Simulation summary

Y4Ir (space group I4/m) was studied in r2SCAN meta-GGA, where its states at Fermi level with spin-orbit coupling equals 0.82 per eV per atom and its cohesive energy with spin-orbit coupling equals 4.94 eV/atom. Within r2SCAN meta-GGA, titanium tungsten boride (TiWB2) (space group Amm2, no. 38) is found to have a states at Fermi level with spin-orbit coupling of 0.18 per eV per atom and a cohesive energy with spin-orbit coupling of 6.97 eV/atom. ZrPt9In2 intermetallic (space group P4/mmm, no. 123) was studied in r2SCAN meta-GGA, where its states at Fermi level with spin-orbit coupling equals 0.53 per eV per atom. ordered IrIn0.2Al0.8 (space group P4/mmm, no. 123) was studied in r2SCAN meta-GGA, where its states at Fermi level with spin-orbit coupling equals 0.25 per eV per atom. TaNi2Rh intermetallic (space group P4/mmm, no. 123) was studied in r2SCAN meta-GGA, where its states at Fermi level with spin-orbit coupling equals 0.16 per eV per atom and its cohesive energy with spin-orbit coupling equals 5.92 eV/atom. BaIrAl4 intermetallic (space group Pmma, no. 51) was studied in r2SCAN meta-GGA, where its states at Fermi level with spin-orbit coupling equals 0.35 per eV per atom. Within r2SCAN meta-GGA, Sr3Au8In3 (space group C2/m) is found to have a states at Fermi level with spin-orbit coupling of 0.40 per eV per atom. Ag4AuSn (space group Amm2) was studied in r2SCAN meta-GGA, where its states at Fermi level with spin-orbit coupling equals 0.25 per eV per atom. scandium telluride (Sc8Te) (space group I4/mmm, no. 139) was studied in r2SCAN meta-GGA, where its states at Fermi level with spin-orbit coupling equals 0.92 per eV per atom. sodium lead bismuth chloride (Na2PbBiCl8) (space group P2/m, no. 10) was studied in r2SCAN+rVV10, where its states at Fermi level with spin-orbit coupling equals 0.25 per eV per atom. YCuAuGe2 (space group I-4m2) was studied in r2SCAN meta-GGA, where its states at Fermi level with spin-orbit coupling equals 0.20 per eV per atom. lutetium plutonium oxide (LuPu2O4) (space group Fd-3m, no. 227) was studied in r2SCAN meta-GGA, where its states at Fermi level with spin-orbit coupling equals 0.28 per eV per atom. silver tin telluride (AgSn3Te4) (space group P2/c, no. 13) was studied in r2SCAN+rVV10, where its states at Fermi level with spin-orbit coupling equals 0.42 per eV per atom. Within r2SCAN meta-GGA, Co2Ni7Pt2 (space group C2/m) is found to have a states at Fermi level with spin-orbit coupling of 1.07 per eV per atom and a cohesive energy with spin-orbit coupling of 4.72 eV/atom. indium rhodium iridium oxide (InRhIrO6) (space group P-31c, no. 163) was studied in r2SCAN meta-GGA, where its states at Fermi level with spin-orbit coupling equals 0.25 per eV per atom. Within r2SCAN meta-GGA, V6AuSn intermetallic (space group Amm2, no. 38) is found to have a states at Fermi level with spin-orbit coupling of 0.62 per eV per atom. Within r2SCAN meta-GGA, Ca3PtSn3 intermetallic (space group C2/m, no. 12) is found to have a states at Fermi level with spin-orbit coupling of 0.28 per eV per atom. Ti4CBi2N (space group P-3m1, no. 164) was studied in r2SCAN meta-GGA, where its states at Fermi level with spin-orbit coupling equals 0.64 per eV per atom. ordered Sr1.5Ca3.5Au2 (space group C2/m, no. 12) was studied in r2SCAN meta-GGA, where its states at Fermi level with spin-orbit coupling equals 0.74 per eV per atom. ordered Sr0.5Ca0.5Au2Sn (space group R-3m, no. 166) was studied in r2SCAN meta-GGA, where its states at Fermi level with spin-orbit coupling equals 0.37 per eV per atom. Ba8RhAu2Sn intermetallic (space group P2/m, no. 10) was studied in r2SCAN meta-GGA, where its states at Fermi level with spin-orbit coupling equals 0.84 per eV per atom. Within r2SCAN meta-GGA, BiSc6Se2S3 (space group C2/m) is found to have a states at Fermi level with spin-orbit coupling of 0.42 per eV per atom. Within r2SCAN meta-GGA, LaYbSn (space group I4/mmm) is found to have a states at Fermi level with spin-orbit coupling of 1.26 per eV per atom. Ag5SbSe4 (space group Immm) was studied in r2SCAN meta-GGA, where its states at Fermi level with spin-orbit coupling equals 0.05 per eV per atom.